{"compound": "orthorhombic Hf₂Sr₂PbBaS₈", "space_group": "Amm2", "method": "PBEsol", "remark": "doubtful", "average electron effective mass [m₀]": 0.22}
{"compound": "Ba8Pt3Pd2", "space_group": "C2/m", "system": "(110) surface, 15.3 Å film", "method": "HISS", "mean density of states in a window of roughly ±0.2 eV centred on E_F [states/eV per atom]": 0.449}
{"compound": "rhombohedral Ni₃PtCo₄", "space_group": "R3m", "method": "r²SCAN", "volume per atom [Å³/atom]": 11.5}
{"compound": "MgCu2SiSe3Te", "space_group": "Cm", "method": "r²SCAN", "hole effective mass m_h* harmonically averaged over directions [m₀]": 0.415}
{"compound": "tetragonal SnCuAg", "space_group": "I4/mmm", "method": "HSE06", "calculated band-gap energy [eV]": 0.00}
{"compound": "trigonal Zn₂RuZr₃", "space_group": "P3̄m1", "system": "(101̄0) face, film 15.9 angstroms in thickness", "method": "PBEsol", "calculated band-gap energy [eV]": 0.00}
{"compound": "monoclinic Ni₆PdCo₂", "space_group": "C2/m", "system": "(001) face, film 21.3 angstroms in thickness", "method": "PBEsol", "avg. NN distance r_NN [Å]": 2.416, "z_max − z_min of the slab's atomic positions [Å]": 20.32, "minimum nearest-neighbour distance [Å]": 2.321}
{"compound": "monoclinic InCd₂NaS₄", "space_group": "Cm", "method": "PBEsol", "Cd–neighbour distance averaged over the 4 closest atoms [Å]": 2.545}
{"compound": "monoclinic W₃Ta₄", "space_group": "Cm", "method": "EAM (force field)", "volume per atom [Å³/atom]": 17.0}
{"compound": "orthorhombic Ni₅Fe", "space_group": "Cmmm", "system": "(010) face, film 20.8 angstroms in thickness", "method": "HSEsol", "remark": "doubtful", "work function [eV]": 4.31}
{"compound": "trigonal W₃NbS₃Se₅", "space_group": "P3m1", "system": "neutral Nb-on-W antisite defect (site 3 of 3), periodic cell with 36 atoms", "method": "r2SCAN+rVV10", "mean outward relaxation of the nearest neighbours around the defect [Å]": 0.036, "greatest distance moved by any host atom [Å]": 0.043}
{"compound": "triclinic Hg₂Cd₃STe₄", "space_group": "P1", "system": "(010) face, film 6.7 angstroms in thickness", "method": "HSE06", "avg. NN distance r_NN [Å]": 2.682, "z_max − z_min of the slab's atomic positions [Å]": 5.095, "minimum nearest-neighbour distance [Å]": 2.477}
{"compound": "tetragonal Rh₂MgSrGe₂", "space_group": "P4mm", "system": "Sn-for-Ge substitution (site 1 of 2), 1 in every 8 substituted", "method": "vdW-DF3-opt2", "mean density of states in a window of roughly ±0.4 eV centred on E_F [states/eV per atom]": 0.420}
{"compound": "trigonal Zn₈S₅SeTe₂", "space_group": "P3m1", "system": "neutral S-site vacancy (site 5 of 5), periodic cell with 64 atoms", "method": "HSE06", "mean outward relaxation of the nearest neighbours around the defect [Å]": -0.197, "greatest distance moved by any host atom [Å]": 0.751}
{"compound": "ditungsten carbide", "system": "slab model of the (112̄0) surface, thickness ≈ 10 Å, Nb substituted for the outermost W", "method": "PBEsol", "mean density of states in a window of roughly ±0.2 eV centred on E_F [states/eV per atom]": 0.586}
{"compound": "trigonal VNbI₆", "space_group": "P3̄1m", "system": "neutral I self-interstitial, periodic cell with 24 atoms", "method": "HSE06+D3(BJ)", "remark": "doubtful: the run may have ended in a false, metastable or unconverged electronic or spin state", "calculated largest gap near E_F [eV]": 0.325, "calculated ε(lowest unoccupied) − ε(highest occupied) [eV]": 0.000}
{"compound": "rutile VO2", "space_group": "P42/mnm", "system": "(100) surface, 6.8 Å film", "method": "PBEsol+U", "net spin moment [μ_B/atom]": 0.33}
{"compound": "tetragonal Ni₄MgP₂", "space_group": "P4₂/mnm", "system": "Cd-for-Mg substitution, 1 in every 4 substituted", "method": "PBEsol", "substitution energy E_sub [eV]": 1.62}
{"compound": "orthorhombic Mg₃S₂Se", "space_group": "Immm", "system": "(010) face, film 5.3 angstroms in thickness", "method": "HSE06+BSE", "electron–hole binding energy of the lowest direct excitonic state [eV]": 0.833}
{"compound": "tetragonal CuRb₂F₅", "space_group": "P4/mmm", "method": "vdW-DF-cx", "highest spin moment of any atom [Bohr magnetons]": 0.822}
{"compound": "TiRu2Si", "space_group": "Fm-3m", "system": "(110) surface, 18.9 Å film", "method": "HSE06", "work function [eV]": 4.25}
{"compound": "tetragonal CoFeCaC₂", "space_group": "I4̄m2", "system": "B-for-C substitution, dopant: B, 25%", "method": "HISS", "mean density of states in a window of roughly ±0.4 eV centred on E_F [states/eV per atom]": 0.184}
{"compound": "RbLiCdS2", "space_group": "C2/m", "system": "(010) surface, 6.3 Å film", "method": "HSE06", "E_vac − E_CBM [eV]": 2.79}
{"compound": "GaCuAu₄", "system": "slab model of the (010) surface, thickness ≈ 11 Å, indexed as {001} in the underlying tetragonal cell, Ag substituted for the outermost Au", "method": "HSE06", "calculated band-gap energy [eV]": 0.00}
{"compound": "rhombohedral In₄AgCu₃Zr₃HfMg₄", "space_group": "R3m", "method": "PET-OMAD-S (machine-learned potential)", "Voigt–Reuss–Hill shear modulus [GPa]": 27.05, "Hill-averaged Young's modulus [GPa]": 73.50, "largest normal-mode wavenumber at the simulation cell's Brillouin-zone center [cm⁻¹]": 258.6, "energy relative to the composition-weighted average of Mg₄Hf₄Cu₃AgIn₄ and Mg₄Zr₄Cu₃AgIn₄ in their P4̄3m forms [meV per atom]": -1.315, "ν_H": 0.358, "v_L (polycrystal) [km s⁻¹]": 4.128}
{"compound": "Pd3AuBi6Sb2", "space_group": "R-3", "system": "Ag substituting for Au, 1 in 4", "method": "r²SCAN", "cell length a [Å]": 9.443, "cell length c [Å]": 12.03, "mean dopant-site bond length (CN = 6) [Å]": 2.871, "ΔV/V (per-atom volumes) [%]": 0.053}
{"compound": "triclinic K₂MgH₄Cr₂O₁₀", "space_group": "P1̄", "system": "As-for-O substitution (site 3 of 5), 1 in every 20 substituted", "method": "r²SCAN", "total spin magnetic moment of the cell [Bohr magnetons]": 1.001, "highest spin moment of any atom [Bohr magnetons]": 0.332}
{"compound": "trigonal WTiP₂", "space_group": "P3̄m1", "system": "neutral Ti-site vacancy, periodic cell with 36 atoms", "method": "HSE06", "mean density of states in a window of roughly ±0.4 eV centred on E_F [states/eV per atom]": 0.349}
{"compound": "trigonal Bi₂SrBaLi₂", "space_group": "P3̄m1", "system": "(112̄0) face, film 7.4 angstroms in thickness", "method": "r²SCAN", "E_vac − E_CBM [eV]": 2.81}
{"compound": "orthorhombic Ga₂Mg₄Sr", "space_group": "Cmmm", "system": "(100) face, film 6.8 angstroms in thickness", "method": "PBEsol", "surface energy per unit area [J/m^2]": 0.92}
{"compound": "tetragonal AgPtY₂", "space_group": "P4/mmm", "system": "(110) face, film 5.0 angstroms in thickness", "method": "HSEsol", "work function [eV]": 3.06}
{"compound": "hexagonal RuYP", "space_group": "P6̄2m", "system": "Au-for-Ru substitution, 1 in every 9 substituted", "method": "r²SCAN", "mean density of states in a window of roughly ±0.4 eV centred on E_F [states/eV per atom]": 0.353}